* InGaCdO4 (R3m), on the lattice of InGaZnO4: r2SCANh theoretical Eg (direct) 2.419 eV